Calculated properties

[hybrid DFT (HSE06)] rhombohedral Mg4NiRh3 in R-3m, no. 166, Zn_Mg (next to 3 Ni and 5 Rh), substitution level 1/16: density of states within about 0.4 eV of the Fermi level = 0.358 states/eV per atom
[hybrid DFT (HSE06)] triclinic Au11CuSr in P-1, no. 2, V_Au (q = 0) (next to 9 Au and 1 Cu), 26-site supercell (remark: doubtful): density of states within about 0.4 eV of the Fermi level = 0.217 states/eV per atom